## Hf3Ti2S10 in C2/m, sheet, 2 layers
HSE06+D3(BJ) results
electron affinity: 5.40 eV

## hexagonal SrZn3Ga2 in P6/mmm, neutral zinc-on-gallium antisite defect (Zn_{Ga}), 36-atom cell, from the pure elements
r²SCAN+D3(BJ)-ATM results
remark: doubtful: it includes the strain energy of another functional's geometry
defect formation energy: -0.06 eV

## orthorhombic Li2SnO3 in Cmc21
HSE06 results
calculated band gap: 3.74 eV

## triclinic PbSnS2 in P-1, neutral sulfur-on-tin antisite defect (S_{Sn}), 32-atom cell
r2SCAN results
remark: doubtful: the cells may differ in a second way, such as a distortion that only some of them made, so their differences needn't come from the stated change
largest shift of a host atom: 0.718 Å

## trigonal MnFeCoNi in P3m1, (11-20) surface, 3.7 Å film
PBEsol results
remark: doubtful: the cells may differ in a second way, such as a distortion that only some of them made, so their differences needn't come from the stated change
surface energy: 2.96 J/m²

## tetragonal Yb2Pd2In in P4/mbm, magnesium-for-indium substitution (Mg_{In}), 1 in 6
HSE06 results
substitution energy: 0.41 eV

## Co3NiB4 in Pm
PET-OMat-S (machine-learned potential) results
volume: 7.8 Å³ per atom

## tetragonal Al4Si in I4/m, (110) surface, 13.2 Å film
r2SCAN results
density of states within about 0.2 eV of the Fermi level: 0.394 states/eV per atom

## orthorhombic Pt2Al in Pnma, (100) surface, 8.1 Å film
r²SCAN+SOC results
remark: doubtful: it includes the strain energy of another functional's geometry
surface energy: 1.97 J/m²

## tetragonal Fe8Si in I4/mmm
HSE06 results
net moment: 2.40 μB per atom

## orthorhombic ordered BaS0.25Se0.75 in Pmmm
PBEsol results
calculated widest gap near the Fermi level: 1.858 eV
calculated gap between filled and empty levels: 1.858 eV

## half-Heusler LiGaSi, (110) surface, 22.6 Å film
PET-OMat-S+D3(BJ) (machine-learned potential) results
surface energy: 1.10 J/m²